First-principles data

compound, system, theory, remark, sublimation energy excluding zero-point and thermal contributions [kJ mol⁻¹], "subl. enthalpy (298 K, ΔE_static − 2RT approximation) [kJ mol⁻¹]"
sublimation 1/2 Co2(C8H17N2)4(s) → CoC16H34N4(g) (C8H17N2 has SMILES CC[N-]C(C)=NC(C)(C)C), 4 formula units per primitive cell of the P21/c molecular crystal, rev-vdW-DF2, this method missed its lab check on differences between like compounds; this functional's sublimation energies depend on the pseudopotentials, 127.4, 122.5